compound & space group & system & experiment & theory & result \\
\hline
cristobalite-like GeSe2 & I-42d & - & GeSe2 (amorphous): optical gap = 2.2 eV (optical absorption) & PBE0 & calculated E_gap 2.94 eV \\
Al3Cu & R-3m & - & - & SevenNet-0 (machine-learned potential) & V/N 15.2 Å³/atom \\
TaS2 & R-3m & sheet, 2 layers & - & vdW-DF-cx & energy of cleavage 0.54 J m⁻² \\
ReWS3Te & P21/m & point defect Cl(S) (site 3 of 3), 1 in 12 & - & r²SCAN+rVV10 & a 5.605 Å; unit cell dimension b 3.203 Å; cell length c 13.34 Å; mean dopant–neighbour distance over the 3 closest atoms 2.778 Å; ΔV/V (per-atom volumes) -0.067 % \\